Computed values

GGA-PBEsol predicts that a (100)-oriented Ti<sub>2</sub>MoAl<sub>3</sub> surface (Cmmm) (4.1 Å thick) has a surface energy of 1.83 J/m².
HSE06 hybrid DFT predicts that a (101)-oriented Nb<sub>2</sub>Cu surface (I4/mcm) (7.6 Å thick) (remark: doubtful: it includes the strain energy of another functional's geometry) has a surface energy of 2.33 J/m².
HSE06 hybrid DFT predicts that a (110)-oriented CrNi<sub>5</sub>Zn<sub>4</sub> surface (P4/mmm) (7.3 Å thick) (remark: doubtful: it includes the strain energy of another functional's geometry) has a surface energy of 1.74 J/m².
EAM (force field) predicts that the (001) surface of Ta2Pd (P4/nmm) (9.3 Å film) has a surface energy of 2.40 J/m².
optB86b-vdW gives a (101)-oriented Nb<sub>2</sub>Ru<sub>3</sub>Al surface (P4/mmm) (11.7 Å thick) (remark: doubtful: it includes the strain energy of another functional's geometry) a surface energy of 3.04 J/m².
HSE03 gives a (101)-oriented TiV<sub>3</sub> surface (P4/nmm) (8.7 Å thick) (remark: doubtful: it includes the strain energy of another functional's geometry) a surface energy of 2.44 J/m².
HSE06 hybrid DFT predicts that a (11-20)-oriented LuPtP surface (P-6m2) (4.1 Å thick) (remark: doubtful: it includes the strain energy of another functional's geometry) has a surface energy of 1.52 J/m².
HSE06 hybrid DFT gives a (010)-oriented Fe<sub>2</sub>Pt<sub>3</sub>Al surface (Cmmm) (11.7 Å thick) (remark: doubtful: it includes the strain energy of another functional's geometry) a surface energy of 1.96 J/m².
PET-OMat-S (machine-learned potential) predicts that a (110)-oriented CaScZnGa surface (F-43m) (9.7 Å thick) has a surface energy of 0.73 J/m².
r2SCAN+SOC predicts that a (001)-oriented Y<sub>5</sub>Ir<sub>2</sub> surface (C2/c) (10.6 Å thick) (remark: doubtful: it includes the strain energy of another functional's geometry) has a surface energy of 1.29 J/m².
HSE06 hybrid DFT predicts that the (100) surface of LaRu2GeSi (I4mm) (8.5 Å film) (remark: doubtful: it includes the strain energy of another functional's geometry) has a surface energy of 2.13 J/m².
WC predicts that a (101)-oriented Ti<sub>4</sub>MoN<sub>4</sub> surface (I4/m) (10.7 Å thick) (remark: doubtful: it includes the strain energy of another functional's geometry) has a surface energy of 2.85 J/m².
HSE06 hybrid DFT gives the (010) surface of ZrPd2Si2 (Cmc21) (5.6 Å film) (remark: doubtful: it includes the strain energy of another functional's geometry) a surface energy of 1.91 J/m².
DFT-LDA gives a (11-20)-oriented HgZnO<sub>2</sub> surface (R-3m) (4.8 Å thick) (remark: doubtful: it includes the strain energy of another functional's geometry) a surface energy of 0.70 J/m².
GGA-PBEsol predicts that the (10-10) surface of Zr2TiAl3 (P63/mmc) (4.7 Å film) has a surface energy of 1.72 J/m².
HISS gives a (10-10)-oriented Mg<sub>3</sub>RhAl<sub>3</sub>Si<sub>2</sub> surface (P-62m) (5.8 Å thick) (remark: doubtful: it includes the strain energy of another functional's geometry) a surface energy of 1.15 J/m².
PET-OMat-S (machine-learned potential) predicts that a (110)-oriented MoAs<sub>2</sub> surface (C2/m) (12.1 Å thick) has a surface energy of 1.03 J/m².
r2SCAN meta-GGA gives a (110)-oriented SrSnO<sub>3</sub> surface (Cmcm) (6.1 Å thick) a surface energy of 1.20 J/m².
PET-OMat-S (machine-learned potential) gives a (10-10)-oriented TlCoCl<sub>3</sub> surface (P6<sub>3</sub>/mmc) (17.6 Å thick) a surface energy of 0.04 J/m².
GGA-PBEsol predicts that a (110)-oriented Sc<sub>3</sub>HfCu<sub>2</sub> surface (P4mm) (9.0 Å thick) has a surface energy of 1.38 J/m².
HSE06 hybrid DFT predicts that a (100)-oriented ZrCu<sub>2</sub>Si<sub>2</sub> surface (I4/mmm) (11.2 Å thick) (remark: doubtful: it includes the strain energy of another functional's geometry) has a surface energy of 1.86 J/m².
SevenNet-0 (machine-learned potential) gives a (001)-oriented ScIrO<sub>4</sub> surface (P2<sub>1</sub>/c) (3.5 Å thick) a surface energy of 0.78 J/m².
DFT-LDA gives a (101)-oriented ZrGeO<sub>4</sub> surface (I4<sub>1</sub>/a) (13.3 Å thick) (remark: doubtful: it includes the strain energy of another functional's geometry) a surface energy of 2.03 J/m².
DFT-LDA predicts that the (11-20) surface of 2H-YCuO2 (P63/mmc) (3.5 Å film) (remark: doubtful: it includes the strain energy of another functional's geometry) has a surface energy of 0.99 J/m².
HSE06 hybrid DFT predicts that a (10-10)-oriented Sr<sub>2</sub>NiCu surface (P6<sub>3</sub>/mmc) (3.6 Å thick) (remark: doubtful: it includes the strain energy of another functional's geometry) has a surface energy of 0.75 J/m².
mBEEF predicts that a (11-20)-oriented RbHgBiBr<sub>6</sub> surface (P312) (11.0 Å thick) (remark: doubtful: it includes the strain energy of another functional's geometry) has a surface energy of 0.08 J/m².
GGA-PBEsol gives a (100)-oriented Ga<sub>2</sub>Al<sub>5</sub>N<sub>7</sub> surface (C2/m) (9.1 Å thick) (remark: doubtful: the cells may differ in a second way, such as a distortion that only some of them made, so their differences needn't come from the stated change) a surface energy of 1.72 J/m².
HSE06 hybrid DFT gives a (110)-oriented Ti<sub>2</sub>GeSi<sub>3</sub> surface (Pmm2) (4.5 Å thick) (remark: doubtful: it includes the strain energy of another functional's geometry) a surface energy of 1.29 J/m².
HISS gives the (110) surface of Hf5VRu4 (P4/mmm) (6.8 Å film) (remark: doubtful: it includes the strain energy of another functional's geometry) a surface energy of 2.22 J/m².
HSE06 hybrid DFT predicts that a (010)-oriented MnCoAlB<sub>2</sub> surface (Amm2) (8.7 Å thick) (remark: doubtful: it includes the strain energy of another functional's geometry) has a surface energy of 3.13 J/m².
OFR2 predicts that the (110) surface of Sc2VC2 (C2/c) (9.1 Å film) (remark: doubtful: it includes the strain energy of another functional's geometry) has a surface energy of 2.37 J/m².
PBEsol+D3 predicts that the (100) surface of InAlSb2 (P-4m2) (15.7 Å film) (remark: doubtful: it includes the strain energy of another functional's geometry) has a surface energy of 0.69 J/m².